With rev-vdW-DF2, we obtain for MoCl5 adsorbed on Mo(110) precovered with 3.6 C2H5 per nm² (1.12 nm² cell) (remark: the layer rearranges into a higher form than its reference, and a lower one may exist; it may split as it lands) a net Bader charge on the adsorbate of -1.83 e, a work function change on adsorption of 1.50 eV and a highest harmonic wavenumber of the adsorbate of 310 cm-1. With LAK, we obtain for tetragonal LaGa<sub>6</sub> [P4/nbm, no. 125] (r2SCAN structure) a product ρλ of resistivity and mean free path (constant mean free path, along a) of 24.5 ×10⁻¹⁶ Ω m², a product ρλ of resistivity and mean free path (constant mean free path, along c) of 71.8 ×10⁻¹⁶ Ω m² and a product ρλ of resistivity and mean free path (constant mean free path, from the conductivity's mean over directions) of 31.4 ×10⁻¹⁶ Ω m². With PBE0-D3(BJ)//ωB97X-D3(BJ), we obtain for gaseous [ZnBr2]2 (name: zinc dibromide dimer) a vertical ionization energy of 9.79 eV. Calculations on an O atom (neighbours Ga at 1.95 Å (which has 5 O), Zn at 1.99 Å (3 O), Zn at 2.10 Å (6 O), Zn at 2.25 Å (5 O); 3.06 Å from the defect) at an O vacancy holding one H (charge 0; as H on metal; the missing O was bonded to 2 In and 2 Zn; nearest metals Zn at 1.9 Å, In at 2.1 Å, In at 2.3 Å, Zn at 2.4 Å and Ga at 2.7 Å) in amorphous phase of In-Ga-Zn-O with 2:1:2 cation stoichiometry with HSE06 on r²SCAN geometries (remark: not checked against measurements; a learned potential made the glass; it may ionize in a larger cell; this form is never the stable one in HSE06) yield an isotropic ¹⁷O hyperfine coupling of -79.0 MHz, a principal ¹⁷O hyperfine value (smallest in size) of -62.0 MHz, a principal ¹⁷O hyperfine value (middle in size) of -62.0 MHz and a principal ¹⁷O hyperfine value (largest in size) of -112 MHz. With r²SCAN+rVV10, we obtain for the (110) surface of polar orthorhombic (Pmn21) HfO2 (with water at a chemical potential of -1.5 eV from a free molecule's energy at 0 K, lowest termination found) (remark: this method missed its lab check) a surface energy of 1.57 J/m². Calculations on C<sub>2</sub>F<sub>5</sub>⁻ formation through loss of neutral CH<sub>3</sub> in DEA to gaseous CF<sub>3</sub>CF<sub>2</sub>CH<sub>3</sub> (parent molecule: 1,1,1,2,2-pentafluoropropane) with B2GP-PLYP-D3(BJ)//ωB97X-D3(BJ) (remark: not checked against measurements) yield a thermochemical threshold energy at 0 K of 2.34 eV. Calculations on a Zn atom (neighbours O at 1.98, 2.00 and 2.12 Å; H at 1.62 Å; nearest metal In at 3.02 Å; 1.62 Å from the defect) at an O vacancy holding one H (charge +1; as H on metal; the missing O was bonded to 3 In and 1 Zn; nearest metals In at 1.9 Å, Zn at 2.0 Å, In at 2.5 Å, In at 3.1 Å and Zn at 3.5 Å) in amorphous phase of In-Ga-Zn-O with 4:2:3 cation stoichiometry with DFT (r2SCAN) (remark: such values missed their lab check; a learned potential made the glass) yield a quadrupole coupling C_Q of ⁶⁷Zn of 26.8 MHz and a field-gradient asymmetry η of 0.73. Calculations on an O vacancy with added 2 H near the interface of amorphous SiO<sub>2</sub> on amorphous InGaZnO<sub>4</sub> (model 2) (2.3 Å into the amorphous InGaZnO4 from interface 1) with HISS (remark: one site in one model; the defect moves or rebonds away from this site; an unsure charge correction; a lower structure may be missing; the passivant doesn't stay bonded at the defect; its depth differs with its charge; not checked against measurements) yield a passivation reaction energy (negative if exothermic) exchanging atoms with H2 molecules (Fermi level at mid-gap of amorphous InGaZnO4) of -3.67 eV. With transition-state theory on r²SCAN+rVV10, we obtain for the reaction Cl* + SiH3* → SiH3Cl (ligand's removal by a reducing agent's fragment; following SiH3Cl → SiH3* + Cl*; the grafted Si is bonded to three Ru of the surface) on bare Ru(0001) facet (1.01 nm² cell) (remark: not checked against measurements; other bonds change too; the products lie above the transition state) a log10 of the rate constant of crossing the barrier in s⁻¹ (from the start of the path, 100 °C) of 0.6, a log10 of the rate constant of crossing the barrier in s⁻¹ (from the start of the path, 200 °C) of 3.3, a log10 of the rate constant of crossing the barrier in s⁻¹ (from the start of the path, 300 °C) of 5.1 and a log10 of the rate constant of crossing the barrier in s⁻¹ (from the start of the path, 400 °C) of 6.3. With ωB97X-D3(BJ), we obtain for gas-phase Si<sub>2</sub>H<sub>6</sub> oxidative addition at (TMM)Ru(CO)<sub>2</sub> forming (TMM)Ru(SiH<sub>3</sub>)<sub>2</sub>(CO)<sub>2</sub> (tmm: trimethylenemethane) a Hirshfeld charge on the Ru in the first reactant of 0.34 e, a Si-Si distance (reacting bond in the second reactant) of 2.33 Å, a Si-Si Mayer bond order (reacting bond in the second reactant) of 0.95 and a Hirshfeld charge on the Si at the reaction site in the second reactant of 0.2 e. With PBE0-D3(BJ) on r²SCAN+rVV10 geometries, we obtain for the reaction Si-O + NH3 → Si-NH2 + H-O of one molecule with one Si-O bond in amorphous SiO2 with one OH group to six Si (modelled as Si36O75H6) (at one 1.63 Å bond picked for a low transition state, with the attacked Si bonded to 4 O, and the leaving O to 2 Si at an angle of 138° to the bond) (remark: not checked against measurements; the glass is a bond-switching model) an energy of the molecule beside the bond before it reacts (relative to the free gas and the empty glass) of -0.54 eV. Calculations on Ni on Al's site in wurtzite AlN [P63mc] (with the pure elements as reservoirs) with r²SCAN with HSE06 band edges (remark: not checked against measurements) yield a formation energy with Fermi level in mid gap of 4.84 eV and a most stable charge with Fermi level in mid gap of -1 e. Calculations on an In atom (with a share of the trapped electrons; neighbours O at 2.13, 2.20, 2.22, 2.28 and 2.59 Å; nearest metal In at 2.87 Å; 2.07 Å from the defect) at an O vacancy (charge 0; the missing O was bonded to 2 In and 2 Ga; nearest metals In at 2.1 Å, In at 2.1 Å, Ga at 2.1 Å, Ga at 2.4 Å and In at 3.5 Å) in amorphous phase of In-Ga-Zn-O with 3:2:1 cation stoichiometry with r²SCAN ΔSCF (remark: not checked against measurements; a learned potential made the glass) yield a core-level In 3d binding-energy shift (relative to its element's mean in the defect-free film) of -0.50 eV. With HSE06 ΔSCF on r²SCAN+rVV10 geometries, we obtain for a Hf atom (bonded to 4 Cl, and to F of the surface) of intact adsorbed HfCl4 on non-crystalline SiO<sub>2</sub> carrying 4.1 fluorine atoms per nm² of surface (coverage 0.69 per nm²) (remark: its lab check passed, but had no case like this; one small patch, and a learned potential made the glass; the surface is metastable, as it has a lower form; its calibration, in a metal, may not carry over; less sure for a transition metal in a compound) a core-level Hf 4f7/2 binding energy (from the vacuum level of the adsorbate-free surface, calibrated to one measured line) of 23.65 eV. With ωB97M-V//ωB97X-D3(BJ), we obtain for gaseous SnFCl (name: chlorofluorotin) a change in the cation's energy on relaxing from the neutral's geometry of -0.21 eV and a change in the anion's energy on relaxing from the neutral's geometry of -0.19 eV. Calculations on the elementary step *SiCl<sub>3</sub> → *SiCl<sub>2</sub> + *Cl on the Si/Ti-terminated (131) facet of TiSi<sub>2</sub> (C54 structure, a < b < c) with rev-vdW-DF2 (remark: not checked against measurements) yield a reaction energy (each species adsorbed separately) of -1.16 eV. With optB88-vdW//r²SCAN+rVV10, we obtain for an inhibitor layer of 1,2-ethanedithiol (bound by ethanedithiol + NH2* → C2H5S2* + NH3) on amorphous Si<sub>3</sub>N<sub>4</sub> with surface densities of 4.3 NH<sub>2</sub> and 4.3 NH per nm² (1.16 nm² cell) (remark: r2SCAN+rVV10 missed its lab check on layers' densities and losses; one patch of a glass that a learned potential made; the slab has a lower form; this layer may not form) a saturation coverage (until sites run out or further molecules gain over 0.6 eV less than the first) of 3.4 molecules per nm². Calculations on a Zn atom (bonded to 4 O at 1.92 to 2.01 Å) in low-density a-InGaZnO<sub>4</sub> model with ρ = 4.75 g·cm⁻³ (defect-free, quenched sample 1) with LAK on r²SCAN geometries (remark: such values missed their lab check; a learned potential made the glass) yield a quadrupole coupling C_Q of ⁶⁷Zn of 18.8 MHz. Calculations on the etch step H2O2(g) → H2O (near the surface, with no covalent bond to it) + O (on the site's own Si and its neighbour Si), with the surface's Si-Si (the named bond) parted (the first reaction of H2O2 near the Si-Si dimer bond of (*Ge)(*Si)(*SiH)SiH; Ge in place of one of the site's Si neighbours) on Si(100)-(2×1) passivated with one H per dimer atom (two per dimer) (1.18 nm² cell) with rev-vdW-DF2//r²SCAN+rVV10 (remark: r2SCAN+rVV10 missed its lab check on barriers; another bond may react more easily) yield an activation barrier (from the adsorbed state) of 0.57 eV, a transition-state energy (relative to the separated reactants) of 0.36 eV, a reverse barrier of 5.47 eV and an overall barrier (largest rise from any state to a later one) of 0.57 eV. With ωB97M-V/SMD//B3LYP-D4 with no outer waters, we obtain for aqueous [Bi(NH3)2(OH)(H2O)3]²⁺ (roughly octahedral, singlet) a lowest Wiberg bond order from Bi to ammonia of 0.45, a highest Wiberg bond order from Bi to ammonia of 0.47, a Wiberg bond order from Bi to hydroxide of 0.66, a lowest Wiberg bond order from Bi to water of 0.12 and a highest Wiberg bond order from Bi to water of 0.17. Calculations on gaseous Mo(CNMe) (name: (methyl isocyanide)molybdenum) with ωB97M-V//ωB97X-D3(BJ) (remark: not checked against measurements; a ground state's spin is unsure) yield an adiabatic ionization energy of 5.11 eV. With r²SCAN-D4//PBE0-D3(BJ), we obtain for the gas-phase reaction Nb(CH3)3Cl2 → Nb(CH2)(CH3)Cl2 + CH4 (remark: the same calculation in ωB97M-V missed its lab check on main-group barriers) an activation enthalpy at 298 K (one step) of 140.4 kJ/mol. Calculations on Cu2ZrIn [Fm-3m] with r²SCAN + Boltzmann transport with electron-phonon scattering (remark: this method missed its lab check on Hall coefficients for a constant mean free path) yield an ordinary weak-field Hall coefficient at 295 K (negative if electron-like) of -2.42 ×10⁻¹⁰ m³/C and a phonon-limited Hall mobility at 295 K of 16 cm²/(V s). Calculations on a Zn atom (neighbours O at 1.93, 1.95, 1.99 and 2.01 Å; nearest metal Zn at 2.86 Å; 4.47 Å from the defect) at an O vacancy holding two H (charge +1; as two H on metals; the missing O was bonded to 2 Ga and 1 Zn; nearest metals Zn at 1.8 Å, Ga at 1.9 Å, Ga at 2.2 Å, Ga at 3.0 Å and Ga at 3.3 Å) in amorphous Ga-Zn oxide (Ga:Zn = 2:1) with LAK on r²SCAN geometries (remark: a learned potential made the glass; the structure isn't a minimum in HSE06; the isotropic part lacks core polarization; this form is never the stable one in HSE06) yield an isotropic ⁶⁷Zn hyperfine coupling of -5.3 MHz, a principal ⁶⁷Zn hyperfine value (smallest in size) of -1.7 MHz, a principal ⁶⁷Zn hyperfine value (middle in size) of -6.0 MHz and a principal ⁶⁷Zn hyperfine value (largest in size) of -8.3 MHz. With RPBE on r²SCAN+rVV10 geometries, we obtain for one Sb atom on freestanding single-layer h-BN with an isolated N monovacancy (remark: the same calculation in r2SCAN+rVV10 missed its lab check) a binding energy (at its deepest site, against the free atom, positive if bound) of 3.57 eV, an energy relative to the free atom (at the transition state for passing through) of 2.99 eV, an energy relative to an adatom on the pristine sheet (at its deepest site) of -3.69 eV and an energy relative to an adatom on the pristine sheet (at the transition state for passing through) of 2.88 eV. With RPBE on r²SCAN+rVV10 geometries, we obtain for one magnesium atom on free-standing graphene with a single carbon vacancy whose 3 rim atoms are replaced by nitrogen (remark: not checked against measurements; leaving the opening costs more) a barrier to pass through the sheet from where it lands of 2.15 eV. With LAK with a full core hole on r²SCAN geometries, we obtain for an O atom (neighbours Ga at 1.86 Å (which has 4 O), Ga at 1.89 Å (5 O), Ga at 2.09 Å (5 O)) in amorphous Ga<sub>2</sub>O<sub>3</sub> (a-Ga<sub>2</sub>O<sub>3</sub>) (defect-free, quenched sample 3, 1 eV broadening, energy scale calibrated to ZnO's measured peak) (remark: such values missed their lab check; a learned potential made the glass) an onset of the O K-edge absorption (where the cross-section reaches 0.25 Mb) of 532.50 eV, a centroid of the O K-edge absorption (over 528 to 548 eV) of 538.53 eV, a peak energy of the O K-edge absorption (1st of 2 peaks) of 534.2 eV and a peak energy of the O K-edge absorption (2nd of 2 peaks) of 537.8 eV. Calculations on an In atom (neighbours O at 2.03, 2.05, 2.09, 2.18 and 2.30 Å; nearest metal In at 3.13 Å; 3.71 Å from the defect) at an O vacancy (charge +1; the missing O was bonded to 1 In and 2 Zn; nearest metals Zn at 1.8 Å, In at 2.1 Å, Zn at 2.5 Å, In at 3.5 Å and In at 3.5 Å) in amorphous InZnO_x (In/Zn = 2/1) with HSE06 on r²SCAN geometries (remark: not checked against measurements; a learned potential made the glass; this method's Ga and In couplings were 30 to 70% too small in two measured radicals; the isotropic part lacks core polarization; this form is never the stable one in HSE06) yield an isotropic ¹¹⁵In hyperfine coupling of -26.6 MHz, a principal ¹¹⁵In hyperfine value (smallest in size) of -25.9 MHz, a principal ¹¹⁵In hyperfine value (middle in size) of -26.2 MHz and a principal ¹¹⁵In hyperfine value (largest in size) of -27.7 MHz. Calculations on scission of chemisorbed SiH<sub>3</sub>SiHSiH<sub>3</sub> into adsorbed SiH<sub>3</sub>SiH and adsorbed SiH<sub>3</sub> on CsCl-type RuSi(110) with Ru/Si termination with rev-vdW-DF2 (remark: this method missed its lab check; a bond is so stretched that an adsorbate may be little more than its pieces; the surface itself rearranges; only an estimate, as no saddle converged) yield an activation barrier from the adsorbed reactant of 0.62 eV. Calculations on RuF(CO)<sub>2</sub>⁻ formation through loss of neutral CO in DEA to gaseous RuF(CO)<sub>3</sub> with PBE0-D3(BJ)//ωB97X-D3(BJ) (remark: not checked against measurements) yield a thermochemical threshold energy at 0 K of -1.32 eV. With DFT (LDA), we obtain for wurtzite AlN with 16.7% Y on the cation sublattice, the Y atoms filling neighboring basal planes in turn (stress-free, Al40Y8N48 cell) (remark: the same calculation in r2SCAN+rVV10 missed its lab check) an optical permittivity perpendicular to c of 5.33 and an optical permittivity along c of 5.16. Calculations on a Cl atom (in AlCl2; bonded to Al) of the adsorbed product of the step AlCl3 → AlCl2* + Cl* on bare Rh(111) (coverage 1.01 per nm²) with PBEsol ΔSCF on r²SCAN+rVV10 geometries (remark: not checked against measurements; the product may have lower forms) yield a core-level Cl 2p3/2 binding-energy shift (relative to Cl bonded to Al in gaseous AlCl3, after adding the adsorbate-free surface's work function) of -2.84 eV.